Calculated properties

amorphous indium tin oxide (In0.61Sn0.39O1.695) by r2SCAN with HSE06's shift (remark: a learned potential made the glass) → refractive index at 633 nm 2.120
amorphous Ge–Sb–Te–Se (15 at.% Ge, 23 at.% Sb, 22 at.% Te and 40 at.% Se) by r2SCAN with HSE06's shift (remark: a learned potential made the glass; this method failed a lab check: Tauc gap, between like materials) → calculated Tauc bandgap Eg 1.09 eV
amorphous In0.48Sn0.33W0.19Ox by r²SCAN (remark: a learned potential made the glass) → low-frequency dielectric constant 16.4
amorphous La0.44Al0.33Zr0.16Hf0.07Ox by r2SCAN with HSE06's shift (remark: a learned potential made the glass) → calculated Tauc bandgap Eg 5.45 eV, refractive index at 633 nm 1.978
amorphous Al70La30 oxynitride with 32% N by r2SCAN+rVV10 (remark: a learned potential made the glass) → ρ 4.353 g/cm³, Young's modulus E 124 GPa, average cation CN 4.88, average nearest-neighbor bond length 2.118 Å, formation energy -2.72 eV per atom
amorphous Zr70Si20Al10 oxynitride with 10% N by r2SCAN with HSE06's shift (remark: a learned potential made the glass) → calculated Tauc bandgap Eg 4.10 eV, refractive index at 633 nm 2.094
amorphous Sn58Zn22Hf14Si6 oxide by r2SCAN with HSE06's shift (remark: a learned potential made the glass) → refractive index at 633 nm 2.016
amorphous Si86Zr14 oxynitride with 27% N by r²SCAN (remark: a learned potential made the glass) → low-frequency dielectric constant 7.03
Co–Ga–B glass (85 at.% Co, 5 at.% Ga and 10 at.% B) by r²SCAN (remark: a learned potential made the glass) → ρ 8.617 g/cm³, ⟨CN⟩ 12.3, average nearest-neighbor bond length 2.459 Å, formation energy 0.0683 eV per atom
amorphous Sn0.64Zr0.3Zn0.06Ox by r2SCAN+rVV10 (remark: a learned potential made the glass) → ρ 6.110 g/cm³, Young's modulus E 126 GPa, average cation CN 5.95, average nearest-neighbor bond length 2.088 Å, formation energy -2.30 eV per atom
amorphous B-Al-Si-O-N (cation ratio B:Al:Si = 47:33:20, N/(N+O) = 0.45) by r²SCAN (remark: a learned potential made the glass) → low-frequency dielectric constant 6.35
amorphous Ti50Zn26Ta24 oxide by r2SCAN with HSE06's shift (remark: a learned potential made the glass) → calculated Tauc bandgap Eg 4.19 eV, refractive index at 633 nm 2.228